## reaction of the HF$_2$⁻ anion with In(OH)F(H$_2$O)–OIn(OH)$_2$(H$_2$O) (model compound for In$_2$O$_3$) that cleaves the In–O linkage in water, 3 further explicit waters, etchant at 1 mol/L, an alternative to the lowest path found, a path on which the metal first binds the new group
LC-ωPBE-D3(BJ)/SMD//B3LYP-D4 results
remark: this method missed its lab check; the metal has fewer neighbors than in many solids, so may react far more easily than its film; the metal may hold too few waters; ωB97M-V's barriers on metals are below measured ones; forms with a further bridge, which can be much lower, were left out
overall free-energy barrier ΔG‡ (25 °C, largest climb from the reactants or any earlier minimum): 44.8 kJ/mol

## α-In$_2$Se$_3$-type Ga$_2$SeTe$_2$ QL, atomic order Se-Ga-Te-Ga-Te (bottom first), the polar form is the one with its fourfold metal below, in a form with one fourfold metal, as in the polar form, but sheared, on its own relaxed lattice
r²SCAN results
remark: not checked against measurements; rough, as the gap is nearly or fully closed; the gap closes away from the polar form, so it's sensitive to the k-mesh; the polar form is unstable
relative energy with respect to the polar structure: -12.92 meV per 5-atom cell

## Si$_{30}$C$_{10}$O$_{55}$H$_{30}$ supercell representing OSG (SiCOH) with 1 terminal methyl per 3 Si, reaction Si-CH3 + H2S → Si-SH + CH4 of one molecule with one Si-CH3 bond, at one 1.84 Å bond picked for a low transition state, with the attacked Si bonded to 3 O and 1 C, and the leaving C to 3 H and 1 Si at angles of 111°, 111° and 111° to the bond, with the molecule beside it, before it reacts
r²SCAN+rVV10 results
remark: the glass is a bond-switching model
Si(attacked)–C(leaving) distance: 1.84 Å
distance between the attacked Si and the S of the molecule: 4.13 Å
distance d(S–H) between the molecule's S and the H being transferred: 1.34 Å
C(leaving)–H(transferred) distance: 3.12 Å

## amorphous oxide with a metal composition of In:Ga:Zn = 5:1:6, O atom (bonded to 3 In and 1 Zn; 3.08 Å from the defect) at an O vacancy with one H 3.3 Å away (charge -1; as H on metal; the missing O was bonded to 2 In and 2 Zn; the metals nearest to the vacant site are In at 1.6 Å, Zn at 1.8 Å, Zn at 2.0 Å, Zn at 2.3 Å and Zn at 3.6 Å)
LAK on r²SCAN geometries results
remark: such values missed their lab check; a learned potential made the glass; it may ionize in a larger cell; metals trap two of the electrons, and in HSE06 such forms are almost never as stable as charge +1
nuclear quadrupole coupling constant C_Q of ¹⁷O: 1.71 MHz

## gas-phase dissociative electron attachment e⁻ + BPhCl2 → BPhCl + Cl⁻
B2GP-PLYP-D3(BJ)//ωB97X-D3(BJ) results
remark: not checked against measurements
E$_{th}$ (thermochemical, 0 K): 1.66 eV

## monoclinic HfO$_2$ (P2$_1$/c), N at the O position next to Ba at the Hf position (NO–BaHf), in its lowest form at each charge
r²SCAN results
remark: not checked against measurements
defect relaxation volume in charge state +3 at E$_F$ = E$_{VBM}$: 16.7 Å³
relaxation volume of the defect with charge +3, electron chemical potential at the CBM: 19.3 Å³
sensitivity of the defect formation energy to biaxial tensile strain in the (001) plane, charge state +3, electron chemical potential at the VBM: -316 meV/%
slope of defect formation energy vs. tensile strain, uniaxial stress along [100], charge +3, Fermi level at the valence band edge: -25 meV/%

## clean In$_{0.5}$Ga$_{0.5}$As(110), etch step (*AsH)(*Br)2GaBr → the surface without it + GaBr3(g) (GaBr3 leaving; once the site has reacted with 3 HBr), 1.46 nm² cell
r²SCAN+rVV10 results
remark: not checked against measurements; no saddle was found; the alloy is an ordered stand-in
energy barrier: 1.71 eV

## the reaction WH2Cp2* → WHCp2* + H* on W(110)
harmonic transition-state theory on RPBE//rev-vdW-DF2 results
remark: an adsorbate's ring lies on the surface, and has nearly left its metal; it probably has a faster way to split
log₁₀ of the forward rate constant k$_f$ (s⁻¹) at 200 °C: 11.7
log₁₀ of the forward rate constant k$_f$ (s⁻¹) at 300 °C: 12.0
log₁₀ of the forward rate constant k$_f$ (s⁻¹) at 400 °C: 12.3
log10 of the reverse rate constant in s⁻¹ at 300 °C, per site at unit coverages: 9.2

## capacitor at V = 0 (film: wurtzite Al$_{0.86}$Sc$_{0.14}$N (0001), both electrodes: TaN (111) with N termination), 8 cation planes thick, ordered alloy with zigzag chains of the rarer cation, rock-salt TaN strained to fit the film, abrupt single-domain model, planes counted from the interface that the polarization points away from
r²SCAN+rVV10 results
remark: not checked against measurements; an electrode reconstructed
average cation Bader charge in cation layer 1: 2.32 e
average cation Bader charge in cation layer 2: 2.32 e
average cation Bader charge in cation layer 3: 2.32 e
average cation Bader charge in cation layer 4: 2.32 e
average cation Bader charge in cation layer 5: 2.32 e
average cation Bader charge in cation layer 6: 2.32 e

## N diffusion along the coincidence interface of Mo(110) with bcc Ta(110), matched at 9:8 surface cells, rotated by 19.5°, Ta strained by 1.1% and 1.1%
r²SCAN results
remark: this method missed its lab check; an idealized interface; metastable, as the host can rebuild around the defect; the defect probably lies lower away from the interface; an atom of the conductor has entered the other material
[-111] diffusion activation energy, migration plus any defect formation: 1.47 eV
[1-12] diffusion activation energy, migration plus any defect formation: 1.51 eV
change in diffusion activation energy from bulk to boundary (direction of lowest activation energy): 0.68 eV
activation energy in the easiest direction minus the bulk value, plus the segregation energy: -1.53 eV

## COOH adsorbed on Mo(110) precovered with 1.1 PhMe per nm², 1.75 nm² cell
RPBE//rev-vdW-DF2 results
remark: the same calculation in rev-vdW-DF2 missed its lab check on clean surfaces; the clean surface's cell may differ in width
change in adsorption energy relative to the clean surface (positive = weaker binding): 0.03 eV

## α-cristobalite SiO2(101) with 4.9 single silanols per nm², band of the O-H stretch of OH bonded to Si (one mode per cell) at the reacting site before the step O-SiMe3* + HfCl4 → O-HfCl3* + SiMe3Cl (earlier: SiMe3(NMe2) binds at O-H and loses NMe2 as HNMe2), 1.6 nm² cell
GGA-PBEsol results
remark: such values missed their lab check in r2SCAN+rVV10
harmonic wavenumber: 3651 1/cm

## the aqueous cleavage of the Sn-O bond of Sn(OH)3-OGa(OH)2(H2O) (a cluster model of an oxide of In, Ga, Zn or Sn, such as IGZO or ITO) by HF2⁻, 3 further explicit waters, etchant at 1 mol/L, a path on which the metal first binds the new group
ωB97M-V/SMD//B3LYP-D4 results
remark: this method missed its lab check; includes the metal's uptake of water; the metal may hold too few waters; forms with a further bridge, which can be much lower, were left out
electronic complexation energy (reactant complex minus separated reactants): -151.2 kJ/mol
electronic energy change from the isolated reactants to the first TS (tin–fluorine bond formation and hydrogen transfer): -118.4 kJ/mol

## 4H-SiC (P63mc), Si on C's site next to vanadium (V, which isn't a vacancy) on Si's site, 4H polytype, charge 0, spin 1/2, on the quasi-cubic site of C and the quasi-cubic site of Si, about C1 symmetry, nucleus: Si with 4 C at 1.86 to 1.94 Å, 2.67 Å from the atom with the most spin
r²SCAN on HSE06 geometries results
remark: the isotropic part lacks core polarization
isotropic HFCC of ²⁹Si: -20.6 MHz
A$_{dip}$(²⁹Si) (A∥ = A$_{iso}$ + 2A_dip): -1.00 MHz

## Pt(s) formation from PtF$_6$(g) and 3 SiH(CH$_3$)$_3$(g) with 3 SiF(CH$_3$)$_3$(g) and 3 HF(g) as by-products
ωB97M(2) with measured sublimation enthalpies results
remark: the same calculation in ωB97M-V missed its lab check
ΔH_298K for the reaction: -15.09 eV

## the reaction H2O* → OH* + H* on Ir(111) precovered with 7.8 Cl per nm², 1.03 nm² cell
harmonic transition-state theory on optB88-vdW//rev-vdW-DF2 results
remark: the same calculation in rev-vdW-DF2 missed its lab check on clean surfaces' barriers; the layer rearranges into a higher form than its reference, and a lower one may exist; the search may have missed a lower arrangement of the layer
log₁₀ of the forward rate constant k$_f$ (s⁻¹) at 200 °C: -1.7
log₁₀ of the forward rate constant k$_f$ (s⁻¹) at 300 °C: 0.9
log₁₀ of the forward rate constant k$_f$ (s⁻¹) at 400 °C: 2.7
log10 of the reverse rate constant in s⁻¹ at 300 °C, per site at unit coverages: 9.5
log10(s$_r$) at 300 °C, with s$_r$ the reactive sticking coefficient without blocking by the layer: -8.8

## diffusion of the pair of substitutional Sn and a vacancy on Si sites along the (113) twin boundary in C54 TiSi2, with a the shortest axis and c the longest
r²SCAN results
remark: not checked against measurements
energy change on moving the defect from bulk TiSi$_2$ to the boundary (negative if energetically favourable): -2.71 eV

## a-InGaZnO$_4$ (cooling rate 3 K/ps), O atom (bonded to 3 In and 1 Ga; 3.63 Å from the defect) at interstitial H (charge -1; as H on metal; nearest metals Zn at 1.6 Å, Ga at 1.7 Å, Zn at 3.0 Å, Ga at 3.2 Å and In at 3.3 Å)
LAK on r²SCAN geometries results
remark: such values missed their lab check; a learned potential made the glass; usually not the lowest form at this charge
nuclear quadrupole coupling constant C_Q of ¹⁷O: 3.59 MHz

## aqueous Si-F bond hydrolysis in the halogen-etched Si model cluster Si(SiH$_3$)$_3$-F, 4 further explicit waters, in pure water, associative path
ωB97M-V/SMD//B3LYP-D4 results
remark: this method missed its lab check; no saddle was found, so a constrained structure stands in for it
ΔG‡(TS1) vs. separated reactants (Si–O formation, 25 °C): 35.5 kJ/mol

## bare Ru(0001), C atom (bonded to H and 2 C, and to 3 Ru of the surface) of intact adsorbed HfCp2Me2, coverage 0.99 per nm²
RPBE ΔSCF on r²SCAN+rVV10 geometries results
remark: not checked against measurements; partly dissociated, with a bond stretched by over 18%
core-level C 1s binding-energy shift (relative to C bonded to H, 2 C and Hf in gaseous HfCp2Me2, after adding the adsorbate-free surface's work function): -0.30 eV

## gas-phase ligand-exchange reaction SiHBr$_3$ + BH$_3$ → SiH$_2$Br$_2$ + BH$_2$Br
r²SCAN-D4//ωB97X-D3(BJ) results
remark: not checked against measurements
enthalpy of activation at 298 K (singlet pathway, from separated reactants): 31.6 kJ/mol

## tetragonal TaP (I4$_1$md), free-standing (100) slab, 1.83 nm thick,, 11 atomic layers, 300 K, current along [001]
RPBE on rescaled r²SCAN geometries results
remark: not checked against measurements; functionals differ widely on its moments
conductance per unit width in the ballistic limit (Fermi energy shifted by -0.2 eV): 1.89 G₀/nm
conductance per unit width in the ballistic limit (Fermi energy shifted by -0.1 eV): 2.33 G₀/nm
conductance per unit width in the ballistic limit (Fermi energy shifted by +0.1 eV): 1.81 G₀/nm
conductance per unit width in the ballistic limit (Fermi energy shifted by +0.2 eV): 2.86 G₀/nm

## amorphous oxide with a metal composition of In:Ga:Zn = 4:2:3, Zn atom (neighbours O at 1.89, 2.00, 2.02 and 2.03 Å; nearest metal Zn at 2.76 Å; 5.36 Å from the defect) at an O vacancy holding one H (charge 0; as H on metal; the missing O was bonded to 2 In and 2 Zn; nearest metals In at 1.9 Å, Zn at 2.2 Å, In at 2.3 Å, Zn at 2.3 Å and In at 3.3 Å)
LAK on r²SCAN geometries results
remark: not checked against measurements; a learned potential made the glass; the isotropic part lacks core polarization; this form is never the stable one in HSE06
A$_{iso}$(⁶⁷Zn): 6.2 MHz
principal ⁶⁷Zn hyperfine coupling constant of smallest magnitude: 5.6 MHz
⁶⁷Zn hyperfine tensor eigenvalue of second-largest magnitude: 5.9 MHz
⁶⁷Zn hyperfine coupling A$_{zz}$ (largest-magnitude principal value): 7.2 MHz

## the reaction CH2CHCHC* → CHCHCHC* + H* on Ni/Si-terminated NiSi(010) (axes b < a < c)
RPBE//rev-vdW-DF2 results
forward activation barrier from the adsorbed reactant: 0.96 eV